Computed values

## NaBrF (I4/mmm)
WC results
hole effective mass (harmonic mean over directions): 1.132 m_e

## K$_2$MgC$_2$O$_6$ (R-3m)
r2SCAN meta-GGA results
remark: doubtful
hole effective mass (harmonic mean over directions): 1.778 m_e

## BiPb$_2$TaO$_6$ (I4/m)
DFT (PBEsol) results
hole effective mass (harmonic mean over directions): 0.445 m_e

## C5H4O3 (P21/c), at 6 GPa
r2SCAN+D3(BJ) results
hole effective mass (harmonic mean over directions): 2.996 m_e

## YSc$_2$Ga$_3$N$_6$ (Cm), on the lattice of YSc2In3N6
r2SCAN meta-GGA results
remark: doubtful: a control may not isolate what it is meant to, or may not be quite as described
hole effective mass (harmonic mean over directions): 0.724 m_e

## Ga$_5$Al$_3$TeSe$_7$ (P3m1)
rev-vdW-DF2 results
hole effective mass (harmonic mean over directions): 0.268 m_e

## Li4Ba2SrCaP4 (C2/m), +1.5% uniaxial strain along [100], other dimensions held
r2SCAN meta-GGA results
hole effective mass (harmonic mean over directions): 0.301 m_e

## AgNCO (Cmcm), at 8 GPa
rev-vdW-DF2 results
hole effective mass (harmonic mean over directions): 0.643 m_e